| formula | space group | method | remark | lowest optical phonon frequency at Γ (imaginary shown as negative) [cm^-1] |
|---|---|---|---|---|
| ordered InAs0.2Sb0.8 | I-4m2, no. 119 | PET-MAD-S 1.6 (machine-learned potential) | - | 37.57 |
| CoZnTe2 | R3m | MACE-MPA-0 (machine-learned potential) | - | 48.31 |
| Ba2ScCAs | P-6m2 | PBE | - | 12.36 |
| ordered MnS0.5Se0.5 | P3m1, no. 156 | PET-OMat-S (machine-learned potential) | not the ground state | 60.58 |